Calculated properties

According to vdW-DF, Ba2Zn2SiPb (P-6m2) has an elastic modulus C33 of 47.54 GPa, an elastic modulus C44 of 22.67 GPa, a Poisson's ratio νH in the Hill approximation of 0.225, an aggregate compressional wave velocity VP of 3.357 km s⁻¹, a vt (polycrystal) of 2.000 km s⁻¹ and a Debye temperature from elastic constants of 206.5 K.